DFT results

r²SCAN+rVV10 gives boron-doped Al$_{0.67}$Sc$_{0.33}$N, hexagonal BN-like polymorph with planarity enforced, 12.5% cation-site doping (zero external stress, random alloy modelled by one Al$_{26}$Sc$_{16}$B$_{6}$N$_{48}$ SQS) a Bader charge of Al (average) of 2.51 e, a Bader charge of Sc (average) of 1.88 e, a Bader charge of B (average) of 2.21 e and a Bader charge of N (average) of -2.26 e.

r²SCAN+rVV10 predicts that (Al, Sc)-codoped Pbcn HfO$_{2}$ with 6.25% Al and 6.25% Sc on the cation sublattice and 3.12% compensating vacancies on the O sublattice (zero external stress, random alloy modelled by one Hf$_{28}$Al$_{2}$Sc$_{2}$O$_{62}$ SQS) has a Bader charge of Al (average) of 2.58 e, a Bader charge of Hf (average) of 2.73 e, a Bader charge of Sc (average) of 2.12 e and a Bader charge of O (average) of -1.38 e.